First-principles data

At the LDA level, Ir7Ru in P-6m2 (remark: doubtful: it includes the strain energy of another functional's geometry) shows a ΔH_mix from the P63/mmc end members Ru and Ir of -25.40 meV per atom.

According to r2SCAN, FrPtF6 in R-3m (-1% (0001) biaxial strain) has a ρ of 5.855 g/cm³, a mean nearest-neighbour (NN) spacing of 2.070 Å, a shortest F–neighbor distance in the first coordination shell of 1.899 Å, a longest F–X distance (X = first-shell neighbor) of 1.899 Å and an εzz (z normal to the (0001) plane) of 1.125 %.

At the HSE12 level, TaNbAu in P4/nmm shows a calculated band gap of 0.00 eV.

According to r2SCAN, Fr2ZnTe2 in Ibam has a calculated band gap of 2.21 eV.